With r2SCAN+rVV10, we obtain for a neutral vacant antimony site (site 3 of 4) in Bi2Sb4Se2Te7 (space group P1) (30-atom supercell, referenced to the pure elements) (remark: doubtful: it includes the strain energy of another functional's geometry) a formation energy of 1.6 eV.